Formula  Case  Method  Seebeck coefficient (1e+18 cm⁻³ doping, 300 K) [μV K⁻¹]  Seebeck coefficient (1e+19 cm⁻³ doping, 300 K) [μV K⁻¹]  Seebeck coefficient (1e+20 cm⁻³ doping, 300 K) [μV K⁻¹]  Seebeck coefficient (1e+21 cm⁻³ doping, 300 K) [μV K⁻¹]
β-silver aluminate  holes  HSE06 with spin–orbit coupling  680  483  291  130